Simulation summary

crystal; case; method; remark; ¹⁷O NMR quadrupolar coupling parameter C_Q [MHz]; electric field gradient asymmetry parameter
low-density a-InGaZnO4 model with ρ = 4.75 g·cm⁻³; "O atom (bonded to 1 In, 1 Ga and 1 Zn; 3.18 Å from the defect) at interstitial H (charge +1; as a hydroxyl; nearest metals Ga at 2.4 Å, In at 2.7 Å, Ga at 3.3 Å, Zn at 3.5 Å and Ga at 3.7 Å)"; DFT (r2SCAN); "such values missed their lab check; a learned potential made the glass; the sign means little, as η is near 1"; -5.35; 0.93